First-principles data

ordered Sn0.5Si2.5Ge2C (Pm), -1.5% equibiaxial strain in (001), other strain components zero by PBEsol → mean in-plane stress, positive in tension -3.386 GPa
WSnO5 (Pmc2_1), -0.8% (100) biaxial strain by MACE-MPA-0 (machine-learned potential) (remark: doubtful: it relaxed to a cell whose proportions differ from the given one's by over 8%) → mean in-plane stress, positive in tension -0.395 GPa